Simulation summary

YB6 (No. 221), Ru substitutional on Y (RuY), 1 in 8
functional: DFT-r2SCAN
substitutional energy: 5.0 eV

AgSn2 (No. 139), Ga substitutional on Sn (GaSn), 1 in 18
functional: BEEF-vdW
remark: doubtful: it includes the strain energy of another functional's geometry
substitutional energy: 0.1 eV

CsAlCl4 (No. 62), Te substitutional on Cl (TeCl) (site 1 of 3), 1 in 32
functional: DFT-HSE06
substitutional energy: 3.2 eV

ordered TlOCl0.5Br0.5 (No. 25), Se substitutional on Br (SeBr), 1 in 4
functional: rVV10
substitutional energy: 1.9 eV

Bi2Te3-type In2Te3, Re substitutional on In (ReIn), 1 in 14
functional: DFT-HSE06
remark: doubtful: it includes the strain energy of another functional's geometry
substitutional energy: 1.4 eV

Ir3Cu4Al3 (P-1), Ag substituting for Cu (next to 4 Al, 4 Cu and 3 Ir), 1 in 12
functional: PET-OMat-S (machine-learned potential)
substitutional energy: 0.4 eV

CsCl-type PdIn, Si substitutional on In (SiIn), 1 in 16
functional: DFT-PBEsol
remark: doubtful
substitutional energy: 0.5 eV

Sr2Zn4In3Ge (No. 21), Tl substitutional on In (TlIn) (4-fold site), 1 in 9
functional: PET-MAD-S 1.6 (machine-learned potential)
substitutional energy: 0.4 eV

TiCu4 (No. 87), Mo substitutional on Ti (MoTi), 1 in 6
functional: r²SCAN+SOC
remark: doubtful: it includes the strain energy of another functional's geometry
substitutional energy: 2.1 eV

wolframite-type NiMoO4 (No. 13), Rh substitutional on Ni (RhNi), 1 in 4
functional: BLYP
remark: not the ground state; doubtful: it includes the strain energy of another functional's geometry
substitutional energy: 0.5 eV

B2 FeSi, Cu substitutional on Si (CuSi), 1 in 16
functional: r²SCAN+rVV10
substitutional energy: 1.0 eV

stannite Cu2HgGeS4 (I-42m), Zn substituting for Cu, 1 in 8
functional: DFT-HSE06
remark: doubtful: it includes the strain energy of another functional's geometry
substitutional energy: 0.4 eV